Simulation summary

HSE06 gives a neutral vacancy on the Au sublattice (next to 12 Cu) in Au₃Cu₈ (C2/m) (33-atom cell, Au-rich) (remark: doubtful: it includes the strain energy of another functional's geometry) an E_f of 1.37 eV.